When (Na, Ta) co-substituted perovskite BaTiO3 (1 Na on Ba sites and 1 Ta on Ti sites per 8 formula units) (one fully relaxed SQS supercell, Cm symmetry, a_pc ≤ b_pc ≤ c_pc) is calculated with PBEsol on r²SCAN+rVV10 geometries (remark: this method missed its lab check), the optical permittivity along a is 5.83, the optical permittivity along b is 5.83 and the optical permittivity along c is 5.80.

We ran DFT-LDA on C-doped CaTiO3 perovskite (1 C replacing Ti per 8 f.u.) (at zero stress, P1 phase, pseudocubic a ≤ b ≤ c) (remark: the same calculation in PBEsol on the r2SCAN+rVV10 structure missed its lab check) and found that its optical permittivity along a is 5.48, its optical permittivity along b is 5.47 and its optical permittivity along c is 5.52.

We ran GGA-PBEsol on Be-alloyed rock-salt ZnO containing 4 Be in place of Zn per 16 formula units (one SQS supercell relaxed to zero stress, P1 symmetry, pseudocubic a ≤ b ≤ c) (remark: the same calculation in PBEsol on the r2SCAN+rVV10 structure missed its lab check; the rock-salt cell is probably only metastable; the rock-salt cell is far from its ideal form; functionals give different forms of the rock-salt cell) and found that its optical permittivity along a is 4.57, its optical permittivity along b is 4.53 and its optical permittivity along c is 4.52.

We ran GGA-PBEsol on CaTiO3 perovskite (2 In_Ti + 1 O vacancy per 8 f.u.) (lowest-energy configuration found, zero stress, space group P1, pseudocubic axes with a ≤ b ≤ c) (remark: the same calculation in PBEsol on the r2SCAN+rVV10 structure missed its lab check) and found that its optical permittivity along a is 5.42, its optical permittivity along b is 5.22 and its optical permittivity along c is 5.30.

We ran PBEsol on r²SCAN+rVV10 geometries on Ruddlesden-Popper Ca4Zr3O10 ((001) film at -2% biaxial strain, space group P21/c, the ideal Ruddlesden-Popper cell's axes a ≤ b) (remark: this method missed its lab check; the Ruddlesden-Popper cell can't hold tilts that may lower it) and found that its optical permittivity along a is 4.48, its optical permittivity along b is 4.48 and its optical permittivity along c is 4.41.

When anatase-phase TiO2 in which 1 La and 1 P replace Ti atoms in a cell of 16 formula units (relaxed to zero stress, lowest-energy configuration sampled, SG P1, axes as in ideal anatase, a ≤ b) is calculated with DFT-LDA (remark: the same calculation in PBEsol on the r2SCAN+rVV10 structure missed its lab check), the optical permittivity along a is 6.49, the optical permittivity along b is 6.02 and the optical permittivity along c is 5.63.

When SrZrO3 perovskite (2 N_O + 1 O vacancy per 8 f.u.) (lowest-energy configuration found, zero stress, space group P1, pseudocubic axes with a ≤ b ≤ c) is calculated with DFT-LDA (remark: the same calculation in PBEsol on the r2SCAN+rVV10 structure missed its lab check), the optical permittivity along a is 4.74, the optical permittivity along b is 4.93 and the optical permittivity along c is 5.03.

We ran DFT-LDA on Sn-doped BaZrO3 perovskite (2 Sn replacing Zr per 8 f.u.) (one quasi-random cell, stress-free, space group Cmcm, pseudocubic axes a ≤ b ≤ c) (remark: the same calculation in PBEsol on the r2SCAN+rVV10 structure missed its lab check) and found that its optical permittivity along a is 4.82, its optical permittivity along b is 4.82 and its optical permittivity along c is 4.80.